First-principles data

[ωB97X-D3(BJ)] gaseous MoO2Cl2(NHMe2)⁻, doublet, anion of: dichloro(dimethylamine)dioxomolybdenum: Hirshfeld spin population ρ_spin of each O = 0.06, Hirshfeld spin population ρ_spin of each Cl = 0.05, Hirshfeld spin population on the dimethylamine ligand = 0.03